| Formula | Symmetry | Case | Functional | Remark | Result |
|---|---|---|---|---|---|
| W(N3)6 | P-3 | - | HSE06+D3 | - | calculated band-gap energy 2.83 eV |
| Y2Ni12P7 | P-6 | - | r²SCAN | - | density 7.12 g/cc; ΔE vs. competing phases -9 meV/atom; cohesive energy 4.98 eV per atom; density of states at the Fermi energy 0.47 per eV per atom |
| brownmillerite (tetracalcium aluminoferrite) | - | - | r2SCAN+U, with HSE06's ε∞ | - | static relative permittivity 16.1 |
| Cu2Al2Te3S | C2 | - | HSE06 | - | HSE06 maximum zone-center phonon frequency without the non-analytical term correction 390 cm^-1; maximum IR mode intensity calculated with HSE06 678 km/mol per formula unit; volume-normalised total infrared band strength at the HSE06 level 10.47 km/mol per Å³; relative contribution of the most intense peak to the total infrared intensity at the HSE06 level 32 %; HSE06 frequency of the most intense IR mode 390 cm^-1 |
| Mg8V5O16 | Cm | - | r2SCAN+U | - | density 3.98 g/cc; ΔE vs. competing phases 68 meV/atom |
| Tm5Pt2 | C2/c | gap: HSE06 | an index that was given by hand | with an index that was given by hand | best focus (BF) difference between two pitches on the photomask 14.0 nm; film thickness required to reach an optical density of 3 at 193 nm 63 nm; photomask dense-line image contrast 93.2 %; n (film, λ = 193 nm) 0.96; imaginary part of the film's refractive index at 193 nm 1.80 |
| Cu2ZnSnS4 (CZTS) | Pmn2_1 | - | r2SCAN's bands fitted to HSE06's (with spin-orbit coupling) | - | HSE06+SOC band gap of the bands used 1.22 eV |
| tetragonal lanthanum vanadate | I4_1/amd | - | DD-r2SCANH with spin-orbit coupling | - | lowest direct band-to-band transition energy minus band gap in DD-r2SCANH 0.04 eV |
| Zr3SiN | Cmcm | wavelength: 633, thickness: 10 | r²SCAN | - | b* value 1; chroma in the L*a*b* color space 1; total solar absorptance of a smooth, flat surface 47 %; visible light transmittance of a film 10 nm thick 29 %; spectral width of the hyperbolic region 0.00 eV; reflectance difference between polarizations at 633 nm 2 points |
| BaSrMo2O6 | Fm-3m | - | r²SCAN | - | formation energy per atom -2.63 eV per atom |
| Ca3Au2Ge3 | Cmcm | (010) facet | r²SCAN | - | work function φ 3.02 eV |
| β-boron oxide | - | - | HSE06 | - | valence-band Nv*K* at the HSE06 level 3.7; smallest principal hole effective mass (HSE06) 2.17 m0; HSE06-calculated hole mass mh along the highest-mass direction 4.28 m0; HSE06 minimum direct VB1–VB2 splitting near the VBM 0.00 eV; assured hole Fermi surface complexity factor (HSE06) 3.7; assured valence-band density of states effective mass at the HSE06 level 5.65 m0 |